Calculated properties

hydroxylated monoclinic ZrO₂(1̄11) surface (4.5 bridging OH/nm²), surface Zr atom (bonded to 6 O, and to N of the adsorbate; 1.5 Å below the adsorbate-free surface's top heavy atom; one of 2 alike) beside intact adsorbed ZrCp(NMe2)3, θ = 0.75 nm⁻²
functional: HSE06 ΔSCF on r2SCAN+rVV10 geometries
remark: its lab check passed, but had no case like this; partly dissociated, with a bond stretched by over 18%; its calibration, in a metal, may not carry over; a bond of the surface opens; less sure for a transition metal in a compound
core-level Zr 3d5/2 binding energy (from the vacuum level of the adsorbate-free surface, calibrated to one measured line): 186.11 eV

Cu₂O(111) (clean surface), etch step CF4(g) → CF3 (near the surface, with no covalent bond to it) + F (on 1 Cu), with the surface's Cu-Cu and Cu-Cu formed (CF4 breaking its C-F bond), periodic slab with a lateral area of 1.24 nm²
functional: r2SCAN+rVV10
remark: the surface is metastable, as it has a lower form; charges from the smooth valence density
total Bader charge of the atoms that came from the gas (at the transition state): -0.53 e
total Bader charge of the atoms that came from the gas (with the products adsorbed): -0.71 e

gaseous Ni(acac)2, name: bis(acetylacetonato)nickel
functional: G0W0@ωB97X-D3(BJ)//ωB97X-D3(BJ)
remark: not checked against measurements; a ground state's spin is unsure; spin-contaminated
binding energy of occupied level 7 (counted from the highest, with levels of like energy grouped): 10.0 eV
binding energy of occupied level 8 (counted from the highest, with levels of like energy grouped): 10.4 eV
binding energy of occupied level 9 (counted from the highest, with levels of like energy grouped): 10.8 eV
binding energy of occupied level 10 (counted from the highest, with levels of like energy grouped): 11.9 eV
binding energy of occupied level 11 (counted from the highest, with levels of like energy grouped): 12.1 eV
binding energy of occupied level 12 (counted from the highest, with levels of like energy grouped): 12.6 eV

wurtzite AlN, missing Al atom adjacent to a Ga dopant on an Al site, charge -1, spin 1, about C1 symmetry, nucleus: Al with 4 N at 1.86 to 1.89 Å, 1.89 Å from the atom with the most spin
functional: r2SCAN on HSE06 geometries
quadrupole coupling eQVzz/h of ²⁷Al: 3.86 MHz
net spin on the atom (in its Voronoi cell): 0.001 electrons

gas-phase reaction NiCl2(OMe2) → NiCl2 + Me2O
functional: a collision-limit estimate on CCSD(T)//PBE0-D3(BJ)
remark: not checked against measurements; the program warned about an electronic state
log10 of an upper bound on the high-pressure rate constant in s⁻¹ (200 °C): 6.1
log10 of an upper bound on the high-pressure rate constant in s⁻¹ (300 °C): 7.9
log10 of an upper bound on the high-pressure rate constant in s⁻¹ (400 °C): 9.2

NiCl₂ (101̄4), ligand transfer Cl* + HBr → Br* + HCl, which hands Br to a top Ni atom (originally bonded to 5 Cl), lateral cell area of 1.44 nm²
functional: RPBE//r2SCAN+rVV10
remark: not checked against measurements; includes a rearrangement after desorption
desorption energy of the gaseous product: -1.19 eV

In-Zn-O in the amorphous phase (In:Zn at. ratio 2:1), Zn atom (bonded to 4 O at 1.96 to 2.06 Å), pristine, quenched model 6
functional: r2SCAN with semicore states
remark: such values missed their lab check; a learned potential made the glass
quadrupole coupling C_Q of ⁶⁷Zn: -15.9 MHz

the gas-phase ligand exchange Ir(acac)(cod) + AlI3 → Ir(cod)I + Al(acac)I2, acac: acetylacetonate, cod: 1,5-cyclooctadiene
functional: r2SCAN-D4//ωB97X-D3(BJ)
remark: not checked against measurements
transition-state enthalpy at 298 K (relative to the separated reactants, singlet path, step 1 of 2): -61.1 kJ/mol

amorphous GaF₃ (a-GaF₃), ligand transfer F* + SiCl2(CH3)2 → Cl* + SiFCl(CH3)2, which hands Cl to a top Ga atom (originally bonded to 5 F), lateral cell area of 1.39 nm²
functional: transition-state theory on rev-vdW-DF2//r2SCAN+rVV10
remark: r2SCAN+rVV10 missed its lab check on barriers; one site of one small amorphous model
log10 of the rate of crossing the barrier in s⁻¹ (from the gas at 1 Torr, per free site, 150 °C): 2.2
log10 of the rate of crossing the barrier in s⁻¹ (from the gas at 1 Torr, per free site, 250 °C): 1.8
log10 of the rate of crossing the barrier in s⁻¹ (from the gas at 1 Torr, per free site, 350 °C): 1.6
log10 of the rate constant of crossing the barrier in s⁻¹ (from the adsorbed state, 150 °C): 8.8
log10 of the rate constant of crossing the barrier in s⁻¹ (from the adsorbed state, 250 °C): 9.4
log10 of the rate constant of crossing the barrier in s⁻¹ (from the adsorbed state, 350 °C): 9.9

zinc blende GaN with Zn on 6.25% of the cation sites and W on 2.08% of the cation sites, stress-free, one quasi-random Ga44Zn3WN48 cell
functional: DFT (LDA)
remark: the same calculation in HSE06 missed its lab check
computed band gap (counting any defect levels): 1.59 eV

Mo1 P1 in No. 187, vacancy-assisted Sc migration, Mo-site species + V_Mo pair, chemical-potential range cut off by elemental precipitation or spontaneous vacancies, stability against other compounds not imposed
functional: RPBE on r2SCAN geometries
remark: the same calculation in r2SCAN missed its lab check; a structure wasn't relaxed in its final electronic state; diffusion in real samples may be far faster
activation energy of diffusion with equilibrium vacancies (Mo-rich): 5.78 eV
activation energy of diffusion with equilibrium vacancies (P-rich): 4.52 eV

amorphous SiO₂ grafted with 4.1 Si-CH₃ per nm², one impact of a neutral 25 eV Ar atom, impact along the surface normal, aimed at 0.1 Å from the centre of the broadest gap between the top-lying atoms, b = 1.83 Å relative to O 1.7 Å below the top and b = 1.53 Å relative to O 2.5 Å below the top, slab at 0 K, depths from the host's highest atom, sign negative above it
functional: r2SCAN molecular dynamics
remark: one trajectory, not a mean; a learned potential made the glass
distance from the projectile to its nearest atom (at 1.2 fs): 3.34 Å
distance from the projectile to its nearest atom (at 7.1 fs): 2.93 Å
distance from the projectile to its nearest atom (at 13 fs): 2.62 Å
distance from the projectile to its nearest atom (at 19 fs): 2.39 Å
distance from the projectile to its nearest atom (at 25.2 fs): 2.11 Å
distance from the projectile to its nearest atom (at 31.7 fs): 2.02 Å

Se1 Zn1 in No. 216, Na substituting for Zn at the Zn core of a 30° Shockley partial, Burgers vector 1/6⟨112⟩, line along ⟨110⟩, glide plane (111), core structure: glide set, unreconstructed, one defect per 16.0 Å of line
functional: HSE06 on r2SCAN geometries
remark: not checked against measurements
most stable charge state (at the core, Fermi level at mid-gap): -1 e
most stable charge state (in the bulk, Fermi level at mid-gap): -1 e

amorphous In-Ga-Zn oxide (In:Ga:Zn = 1:4:1), O atom (bonded to 1 In, 1 Ga and 2 Zn; 3.80 Å from the defect) at an O vacancy (charge 0; the missing O was bonded to 3 Ga; nearest metals Ga at 2.2 Å, Ga at 2.3 Å, Ga at 2.3 Å, Zn at 2.8 Å and Ga at 3.1 Å)
functional: HSE06 on r2SCAN geometries
remark: such values missed their lab check; a learned potential made the glass; includes a lasting rearrangement of the glass
quadrupole coupling C_Q of ¹⁷O: -3.29 MHz

alpha-GaN, Ca dopant on a Ga site adjacent to a B dopant on a Ga site, charge 0, spin 1/2, about Cs symmetry, nucleus: N with 3 Ga at 1.96 Å, with the most spin
functional: DD-PBE0 on HSE06 geometries
isotropic ¹⁴N hyperfine coupling a: 28.8 MHz
axial ¹⁴N hyperfine coupling b (A∥ = a + 2b): 37.1 MHz
quadrupole coupling eQVzz/h of ¹⁴N: 4.25 MHz
net spin on the atom (in its Voronoi cell): 0.815 electrons

Ta2N in P-3m1, free-standing 0.47 nm thick (01-11) film, 6 atomic layers, both faces Ta-terminated and cut 0.18 Å above the next N layer, 300 K, current along [11-2-3]
functional: DFT-r2SCAN
remark: not checked against measurements
ballistic conductance per width: 4.64 G₀/nm
ballistic conductance per cross-sectional area: 0.769 ×10¹⁵ S/m²
ratio to the bulk's ballistic conductance per area: 0.886
ratio to the bulk's conductivity (at the same constant relaxation time): 0.465

the aqueous cleavage of the Si-Ge bond of SiF3-Ge(GeH3)3 (a cluster model of SiGe) by F⁻, 3 further explicit waters, etchant at 1 mol/L, associative path
functional: LC-ωPBE-D3(BJ)/SMD//B3LYP-D4
remark: this method missed its lab check
Gibbs energy of the first intermediate relative to the separated reactants (adduct, 25 °C): -13.7 kJ/mol
Gibbs energy of the second transition state relative to the separated reactants (Si-O forms, 25 °C): 9.7 kJ/mol
Gibbs energy of the second intermediate relative to the separated reactants (adduct, 25 °C): -5.9 kJ/mol
Gibbs energy of the third transition state relative to the separated reactants (Si-Ge breaks, 25 °C): 39.8 kJ/mol
Gibbs energy of the third intermediate relative to the separated reactants (with the bond broken and a new group on the center, 25 °C): 23.7 kJ/mol
Gibbs energy of the fourth transition state relative to the separated reactants (H transfer, 25 °C): 22.9 kJ/mol

zinc-blende GaSb in F-43m, interstitial Al, charge +1, no free-carrier scattering, 1e20 defects/cm³
functional: PBEsol (partly with r2SCAN force constants) + T-matrix and Boltzmann transport
remark: the same calculation in r2SCAN missed its lab check on dopants that give free carriers; the defect's scattering is probably a little low; from a small supercell, whose images affect the defect strongly; the host's gap nearly or wholly closes in this functional
lattice thermal conductivity at 200 K: 26.2 W/(m K)
lattice thermal conductivity at 400 K: 14.0 W/(m K)
lattice thermal conductivity at 600 K: 9.26 W/(m K)

dissociation of adsorbed Ir(CH₂CHCH₂)₃ into adsorbed Ir(CH₂CHCH₂)₂(CH₂CCH₂) and H on O-precovered Ir(111) (5.0 O atoms per nm²), simulation cell of 1.61 nm² in the surface plane
functional: rev-vdW-DF2
remark: this method missed its lab check on clean surfaces' barriers; any barrier to entering the layer is left out
energy of the transition state relative to the gas-phase reactant: -0.93 eV

cubic Y₂O₃ in No. 206, Zr dopant on an Y site adjacent to an Al dopant on an Y site, ground-state structure at each charge state q
functional: DD-r2SCAN
remark: its two charges lie on unlike sites or axes; not checked against measurements
transition level above valence band (+1/0): 5.80 eV
pressure coefficient of the transition level's height above the valence band (+1/0): 13 meV/GPa
pressure coefficient of the transition level's depth below the conduction band (+1/0): 16 meV/GPa

Hf1 N1 in No. 225, Sb in solid solution, Δμi ≤ 0 and vacancy E_f ≥ 0 as the only bounds on the rich limits, no limits from other compounds
functional: RPBE on r2SCAN geometries
remark: the same calculation in r2SCAN missed its lab check
equilibrium activation energy of diffusion by Hf vacancies, from its most stable site (Hf-rich): 4.57 eV
equilibrium activation energy of diffusion by N vacancies, from its most stable site (Hf-rich): 2.83 eV
equilibrium activation energy of diffusion by Hf vacancies, from its most stable site (N-rich): 3.80 eV
equilibrium activation energy of diffusion by N vacancies, from its most stable site (N-rich): 5.13 eV

In-Zn-O in the amorphous phase (In:Zn at. ratio 1:5), O atom (bonded to 2 In and 3 Zn; 3.89 Å from the defect) at interstitial H (charge +1; as a hydroxyl; nearest metals Zn at 2.3 Å, Zn at 2.4 Å, Zn at 2.5 Å, Zn at 2.6 Å and Zn at 3.1 Å)
functional: LAK on r2SCAN geometries
remark: such values missed their lab check; a learned potential made the glass
quadrupole coupling C_Q of ¹⁷O: -0.98 MHz

near-interface carbon interstitial in SiO₂/4H-SiC(11̄00), at a depth of 5.1 Å in amorphous SiO₂ from interface 2, first shell of 1 O + 1 Si for defect charge +2 and 1 O + 2 Si for -2
functional: TASK
remark: one site in one model; includes a wider rearrangement of the stack; its depth differs with its charge; the same calculation in HSE06 missed its lab check
effective correlation energy U (charge 0): 2.78 eV
effective correlation energy U (charge -1): 0.66 eV

hafnon (HfSiO₄), N dopant on an O site, net spin moment: 1 μB for charge +2, 0 μB for charge +1, metastable defect configuration for charge +2
functional: HISS
remark: one charge is never the lowest (negative U); the same atoms are lower as another defect; the spin is unsure; this method missed its lab check
transition level above valence band (+2/+1): 1.57 eV
transition level below conduction band (+2/+1): 6.64 eV